Computed values

A surface Rh atom (bonded to 9 Rh, and to W of the adsorbate; 0.1 Å above the adsorbate-free surface's top heavy atom) beside intact adsorbed WF6 on adsorbate-free Rh (111) facet (coverage 1.01 per nm²) was studied in RPBE ΔSCF on r2SCAN+rVV10 geometries (remark: its lab check passed, but had no case like this), where its Rh 3d5/2 core-level binding energy relative to EF (calibrated against one experimental peak) equals 307.24 eV and its ΔBE(Rh 3d5/2) vs. the substrate peak equals 0.02 eV.